Simulation summary

DFT-r2SCAN gives the (100) face of scandium hafnium carbide (Sc$_5$HfC$_4$) in C2/m a specific surface energy of 1.10 J/m^2.